{"formula": "amorphous-phase In2O3", "case": "O atom (bonded to 4 In at 2.14 to 2.33 Å), no defects, quench #4", "xc": "LAK on r2SCAN geometries", "remark": "such values missed their lab check; a learned potential made the glass", "quadrupole coupling C_Q of ¹⁷O [MHz]": 2.47}
{"formula": "pristine W(110)", "case": "reaction SiH(NMe2)3 → SiH(NMe2)2* + NMe2* (SiH(NMe2)3 = tris(dimethylamino)silane) at a full inhibitor layer of butanethiol (bound by BuSH → C4H9* + S* + ½ H2; 2.7 per nm²), simulation cell cross-section 1.48 nm²", "xc": "r2SCAN+rVV10", "remark": "an unconfirmed saddle; the inhibitors move aside, over an unknown barrier", "reacting Si-N distance at the transition state [Å]": 2.56, "reacting N-W distance at the transition state [Å]": 2.20}
{"formula": "InAs", "sg": "P63mc", "case": "slip by 1/3[-12-10] on (10-10), between atomic planes 2.49 Å apart", "xc": "DFT (r2SCAN)", "remark": "not checked against measurements", "unstable stacking fault energy (relaxed only along the normal) [mJ/m²]": 865, "fraction of the slip at the energy's maximum (relaxed only along the normal)": 0.5, "greatest restoring stress (relaxed only along the normal) [GPa]": 6.58}
{"formula": "hydroxyl-terminated monoclinic HfO2(-111) with 2.3 terminal and 2.3 bridged OH per nm²", "case": "gain peak (mostly the antisymmetric deformation of CH3 bonded to Si) in the infrared difference spectrum (after less before, reacting groups only, field normal to the surface, 20 cm-1 line width) of the step O-H* + SiMe3(NMe2) → O-SiMe3* + HNMe2, supercell cross-section 1.3 nm²", "xc": "r2SCAN+rVV10", "remark": "such values missed their lab check in r2SCAN+rVV10; the product may have lower forms", "harmonic wavenumber [cm-1]": 1455}
{"formula": "indium gallium zinc oxide InGaZnO4", "sg": "P2/m", "case": "native oxygen interstitial (O_i), Ga and Zn ordered in rows, charge -1, spin 1/2, about Cs symmetry, nucleus: In with 6 O at 2.12 to 2.24 Å, 5.96 Å from the atom with the most spin, mean of 2 alike", "xc": "hybrid DFT (HSE06)", "remark": "this charge is never the stable one; the state is in doubt; the isotropic part lacks core polarization", "principal ¹¹⁵In hyperfine value (smallest in size) [MHz]": -7.79, "principal ¹¹⁵In hyperfine value (middle in size) [MHz]": -10.4, "principal ¹¹⁵In hyperfine value (largest in size) [MHz]": -10.7}
{"formula": "β-Ga2O3", "sg": "C2/m", "case": "Ni on Ga's site, on the Ga site with 6 O neighbours at a mean 2.00 Å, net spin 0 μB at charge +1 and 1 μB at charge 0", "xc": "DFT (r2SCAN)", "remark": "the host also self-traps holes; such energies were too low in their lab check", "vertical photoionization energy (hole release from charge +1) [eV]": 1.67}
{"formula": "gallium antimonide GaSb", "case": "boron atom occupying a gallium lattice site (B_Ga), with 1 × 10²⁰ cm⁻³ of charge-neutral defects", "xc": "PBEsol (partly with r2SCAN force constants) + T-matrix and Boltzmann transport", "remark": "the same calculation in r2SCAN missed its lab check; the host's gap nearly or wholly closes in this functional", "mean phonon-defect scattering rate from the force-constant change alone (0.5 THz) [ns⁻¹]": 0.035, "mean phonon-defect scattering rate from the force-constant change alone (1 THz) [ns⁻¹]": 1.1, "mean phonon-defect scattering rate from the force-constant change alone (1.5 THz) [ns⁻¹]": 22, "mean phonon-defect scattering rate from the force-constant change alone (2 THz) [ns⁻¹]": 54, "mean phonon-defect scattering rate from the force-constant change alone (3 THz) [ns⁻¹]": 2.9}
{"formula": "substitutional P on the Al site at the Σ7(321)[-111] symmetric tilt grain boundary in CsCl-type NiAl", "case": "solute coverage 3.26 atoms/nm²", "xc": "LAK + Landauer transport", "remark": "the same calculation in r2SCAN missed its lab check on pure metals' clean boundaries; may not be converged", "specific resistance added to the clean boundary's [fΩ m²]": 0.141, "specific resistance [fΩ m²]": 0.932, "mean electron reflection probability [%]": 49.3, "Landauer conductance per area [×10¹⁵ S/m²]": 0.5290}
{"formula": "beta-Si3N4", "sg": "P63/m", "case": "Sb on Si's site, net spin 0 μB at charge +1 and 1 μB at charge 0", "xc": "DD-r2SCAN", "remark": "one charge is never the lowest (negative U)", "transition level above valence band (+1/0) [eV]": 3.98, "transition level below conduction band (+1/0) [eV]": 2.97}
{"formula": "ferroelectric orthorhombic (Pca2_1) Hf0.5Zr0.5O2(001) sandwiched between short-circuited Si-terminated CoSi2(001) electrodes", "case": "16 cation planes thick, ordered alloy, fluorite-type CoSi2 strained to fit the film, abrupt single-domain model, polarization counted from cubic fluorite, planes counted from the interface that the polarization points away from", "xc": "r2SCAN+rVV10", "remark": "not checked against measurements; the electrode is strained by up to 5.1%", "density of states at the Fermi level in cation plane 13 [per eV per cation]": 2.7e-05, "density of states at the Fermi level in cation plane 14 [per eV per cation]": 0.00038, "density of states at the Fermi level in cation plane 15 [per eV per cation]": 0.0048, "density of states at the Fermi level in cation plane 16 [per eV per cation]": 0.14}
{"formula": "gaseous MoPhCl5⁻", "case": "doublet, anion of: pentachloro(phenyl)molybdenum", "xc": "ωB97X-D3(BJ)", "zero-point energy [eV]": 2.645}
{"formula": "R-type 2L-MoS2 in a sliding-induced stacking transition from AbA BcB to AbA CaC", "case": "out-of-plane pressure of 2 GPa, stacking labeled bottom to top, anions in uppercase", "xc": "rev-vdW-DF2", "remark": "not checked against measurements", "lattice constant (fixed at the lone layer's) [Å]": 3.163, "change in the electrostatic potential step (vacuum above minus below) [mV]": 182.2, "switchable 2D polarization (half the magnitude of the change in the vertical dipole per area) [pC/m]": 0.807, "2D elastic constant C11 of one layer [N/m]": 137.9, "2D elastic constant C12 of one layer [N/m]": 32.2}
{"formula": "gaseous HfCl4(PH3)", "case": "name: tetrachloro(phosphine)hafnium", "xc": "ωB97M-V without VV10//ωB97X-D3(BJ)", "dipole moment [D]": 4.53}
{"formula": "beta-ZrF4 (100)", "case": "ligand transfer F* + BCl3 → Cl* + BFCl2, which hands Cl to a top Zr atom (originally bonded to 6 F; already with 2 Cl in place of as many F), 1.54 nm^2 surface supercell", "xc": "transition-state theory on ωB97M-V//r2SCAN+rVV10", "remark": "r2SCAN+rVV10 missed its lab check on barriers", "log10 of the rate of crossing the barrier in s⁻¹ (from the gas at 1 Torr, per free site, 150 °C)": -4.6, "log10 of the rate of crossing the barrier in s⁻¹ (from the gas at 1 Torr, per free site, 250 °C)": -3.5, "log10 of the rate of crossing the barrier in s⁻¹ (from the gas at 1 Torr, per free site, 350 °C)": -2.7, "log10 of the rate constant of crossing the barrier in s⁻¹ (from the adsorbed state, 150 °C)": 0.5, "log10 of the rate constant of crossing the barrier in s⁻¹ (from the adsorbed state, 250 °C)": 2.7, "log10 of the rate constant of crossing the barrier in s⁻¹ (from the adsorbed state, 350 °C)": 4.1}
{"formula": "RuCpEt(CO)2 adsorbed on dried amorphous SiO2, with strained, exposed Si and 1.4 free OH per nm²", "case": "coverage 0.69 × 10¹⁴ cm⁻², molecular state", "xc": "r2SCAN+rVV10", "remark": "one small patch, and a learned potential made the glass; the surface is metastable, as it has a lower form", "deformation energy of the surface [eV]": 0.07, "deformation energy of the adsorbate [eV]": 0.05, "interaction energy of the deformed adsorbate and surface [eV]": -0.99, "nonlocal dispersion term of the adsorption energy [eV]": -0.50}
{"formula": "amorphous In-Ga-Zn oxide (In:Ga:Zn = 2:1:1)", "case": "Zn atom (neighbours O at 1.89, 1.90, 1.95 and 1.98 Å; nearest metal Zn at 2.70 Å; 2.35 Å from the defect) at an O vacancy (charge +2; the missing O was bonded to 2 In and 1 Zn; nearest metals In at 2.2 Å, Zn at 2.4 Å, In at 2.4 Å, In at 3.1 Å and Zn at 3.2 Å)", "xc": "r2SCAN ΔSCF", "remark": "not checked against measurements; a learned potential made the glass; without the cell's charged background, about 0.2 eV higher per unit of positive charge", "core-level Zn 2p binding-energy shift (relative to its element's mean in the defect-free film) [eV]": 0.13}
{"formula": "vacancy of Pb at the head-to-tail 90° domain wall on (101) in tetragonal PbTiO3", "case": "charge: -2, defect position (nonpolar parent cell): (0, 0, 0), domain-wall area per defect: 89 Å²", "xc": "r2SCAN on r2SCAN+rVV10 geometries", "remark": "not checked against measurements; a lower bound", "barrier for the same area of wall without the defect [eV]": 0.047}
{"formula": "thermal ALD of TiSi2 on Si-terminated C54-TiSi2(111) from Ti(CH3CH(CH3)O)4, then SiHCl3, then H2", "case": "doses: 10 Pa for 2 s then 100 Pa for 10 s then 100 Pa for 10 s, with 5 s purges", "xc": "a mean-field microkinetic model on RPBE//rev-vdW-DF2 (worse than guessing on published processes)", "remark": "this model missed its lab check; the model has no sink for the precursor's carbon, so any that stays limits growth; saturation is unsure, as dense layers rebuild the surface; no growth of TiSi2; that may be false, as this functional puts deposition too far uphill", "net Si growth per cycle (100 °C) [atoms/nm²]": 0.00, "net Ti growth per cycle (100 °C) [atoms/nm²]": 0.00, "net Si growth per cycle (200 °C) [atoms/nm²]": 0.00, "net Ti growth per cycle (200 °C) [atoms/nm²]": 0.00}
{"formula": "pristine p(2×2)-reconstructed Si(100) with buckled dimers", "case": "N atom (in C2H6N; bonded to 2 C, and to Si of the surface) of the adsorbed product of the step HfCp(NMe2)3 → Hf(C5H5)(NMe2)2* + NMe2*, θ = 0.85 nm⁻²", "xc": "r2SCAN ΔSCF on r2SCAN+rVV10 geometries", "remark": "not checked against measurements; the product may have lower forms", "core-level N 1s binding-energy shift (relative to N bonded to 2 C and Hf in gaseous HfCp(NMe2)3) [eV]": 0.14, "initial-state part of the N 1s shift (relative to N bonded to 2 C and Hf in gaseous HfCp(NMe2)3) [eV]": 1.54, "final-state (screening) part of the N 1s shift (relative to N bonded to 2 C and Hf in gaseous HfCp(NMe2)3) [eV]": -1.40}
{"formula": "Heusler LiIrGa2", "case": "structure optimized with r2SCAN", "xc": "LAK + Boltzmann transport with a constant mean free path", "remark": "the same calculation in r2SCAN missed its lab check", "apparent carrier density from the size of the mean Hall coefficient at 295 K [×10²² cm⁻³]": 11.1, "Hall mobility at 295 K per nm of mean free path [cm²/(V s)]": 0.666}
{"formula": "aqueous cleavage of the Sn-O bond of Sn(CH3)(OH)2-OSn(OH)2CH3 (a cluster model of a tin-oxo resist) by water", "case": "3 extra explicit H2O, pure water, hydrolysis reaction", "xc": "ωB97M-V/C-PCM//B3LYP-D4", "remark": "this method missed its lab check; the change with temperature is unreliable; the metal has fewer neighbors than in many solids, so may react far more easily than its film; the metal may hold too few waters; ωB97M-V's barriers on metals are below measured ones; forms with a further bridge, which can be much lower, were left out", "log10 of the Eyring rate per bond in s⁻¹ (80 °C, in pure water)": 8.5, "log10 of the Eyring rate per bond in s⁻¹ (160 °C, in pure water)": 7.6}
{"formula": "thermal ALD of Al3Ti on Al-terminated Al3Ti(110) using TiI4 and then Al(CH3)3", "case": "doses: 10 Pa for 2 s then 100 Pa for 10 s, with 5 s purges", "xc": "a mean-field microkinetic model on optB88-vdW//rev-vdW-DF2 (worse than guessing on published processes)", "remark": "this model missed its lab check; saturation is unsure, as dense layers rebuild the surface; no growth of Al3Ti, with solid TiC favoured; that may be false, as this functional puts deposition too far uphill; the outcome rests on a by-product's vapour pressure, which is very unsure", "net Al growth per cycle (200 °C) [atoms/nm²]": 0.00, "net Ti growth per cycle (200 °C) [atoms/nm²]": 0.00}
{"formula": "a free-standing (112) film of 8 cation layers cut from tetragonal (P42/nmc) Hf0.5Zr0.5O2", "case": "indexed on a 3.6 × 3.6 × 5.2 Å cell, Hf and Zr in alternate planes, with 3 × (O replaced by 2 F) on each face per 37 Å² cell", "xc": "r2SCAN+rVV10", "remark": "not checked against measurements; the film left that phase as it relaxed, and what it became depends on the search", "mean bond length of F bound to 1 cation (at the surface) [Å]": 1.88, "mean Bader charge of F bound to 1 cation (at the surface) [e]": -0.65, "mean bond length of F bound to 2 cations (at the surface) [Å]": 2.15, "mean Bader charge of F bound to 2 cations (at the surface) [e]": -0.76, "mean bond length of F bound to 3 cations (at the surface) [Å]": 2.29, "mean Bader charge of F bound to 3 cations (at the surface) [e]": -0.77}
{"formula": "polar orthorhombic (Pca21) HfO2 with Lu on 6.25% of the cation sites and compensating vacancies on 1.56% of the O sites", "case": "(001) film at 0% biaxial strain, one quasi-random Hf30Lu2O63 cell", "xc": "DFT (LDA)", "remark": "not checked against measurements", "mean static permittivity (at fixed strain)": 20.9, "static permittivity normal to the film (at fixed strain)": 21.2, "mean optical permittivity": 5.10, "static permittivity along the long axis a (at fixed strain)": 18.7, "static permittivity along b (at fixed strain)": 22.7, "static permittivity along the polar axis c (at fixed strain)": 21.2}